| compound | space group | case | theory | cobalt–phosphorus distance for the 4 closest phosphorus neighbors [Å] | spring constant along the Co–P axis for each of the 4 nearest P atoms [eV/Å²] |
|---|---|---|---|---|---|
| zinc-blende AlP | F$\bar{4}$3m | Co$_\text{Al}$ defect, charge state -1, 3 unpaired electrons | HSE06 hybrid DFT | 2.35 | 5.3 |